formula, symmetry, case, functional, result
MoAu8, I4/mmm, -, SevenNet-0 (machine-learned potential), lowest optical phonon at the zone centre (negative if imaginary) 29.90 cm⁻¹
Sr2ZnO3, P-3m1, -, rigid-ion Morse (force field), volume 14.1 Å³ per atom
CoSi4O10, P4/ncc, -, r2SCAN+D3(BJ), formation energy -2.48 eV per atom
TaNbAs2, Imm2, -, HSE06, formation energy -0.81 eV per atom
LaVS4, I41/a, -, AM05, hole mass (harmonic mean over directions) 1.262 m_e
K2MgGeS4, I-42m, -, BLYP+D3, bulk modulus 25 GPa
Ba2YAgO4, P4/mmm, at 5 GPa, PBEsol, volume 18.7 Å³ per atom
NaTiS2, P-3m1, -, PBEsol, elastic constant C13 36.75 GPa; elastic constant C33 125.1 GPa; elastic constant C44 37.22 GPa; Poisson's ratio (Hill average) 0.240; longitudinal speed of sound in a polycrystal 6.227 km/s; transverse speed of sound in a polycrystal 3.640 km/s
Hf2NiSi3, Fmmm, -, PBEsol+DMFT, largest lasting moment of a d shell in the paramagnet 0.016 μB; largest instantaneous moment of a d shell 0.944 μB; mass enhancement of the quasiparticles 1.028
In2Se, Pnnm, at 8 GPa, r2SCAN, volume 24.0 Å³ per atom
GeSe2, I-42d, "+2.4% biaxial strain in the (001) plane, other dimensions held", r2SCAN, "hole mass (harmonic mean over directions) 0.550 m_e; energy relative to the unstrained cell 3.530 meV/atom; mean in-plane stress, positive in tension 0.787 GPa"
Ge3SiC2, Cm, at 7.5 GPa, r2SCAN, lattice constant a 11.26 Å; lattice constant b 3.369 Å; lattice constant c 4.900 Å; density 5.335 g/cm³; mean distance to the nearest neighbour 1.836 Å; shortest distance from Si to its first shell of neighbours 1.888 Å